First-principles data

r2SCAN predicts that interstitial C (C_i) diffusion in trigonal divanadium nitride [P-31m] (on the way C takes a site of N and pushes that atom out, at the highest saddle for diffusion along [001], C next to 6 V, host N displaced off the lattice sites) has a lowest of the three local vibrational mode energies of C (host atoms fixed) of 80 meV, a C vibrational energy ħω (middle of three modes, frozen host lattice) of 84 meV and a highest vibrational mode energy ħω of C (host atoms fixed) of 88 meV.